Computed values

Formula, System, Functional, Remark, C_Q (e²qQ/h) of ¹¹⁵In [MHz], Electric-field-gradient (EFG) asymmetry η
amorphous InGaZnO4 of low density (5.24 g/cm³), "In atom (with a share of the trapped electrons; neighbours O at 2.11, 2.15 and 2.18 Å; nearest metal Zn at 2.60 Å; 2.73 Å from the defect) at interstitial H (charge -1; as a hydroxyl; nearest metals Ga at 2.5 Å, Zn at 2.5 Å, In at 2.7 Å, Zn at 3.0 Å and In at 3.1 Å)", HSE06 on r2SCAN geometries, "such values missed their lab check, which had only other elements; a learned potential made the glass; it may ionize in a larger cell; metals trap two of the electrons, and in HSE06 such forms are almost never as stable as charge +1; includes a lasting rearrangement of the glass; the sign means little, as η is near 1", 317, 0.97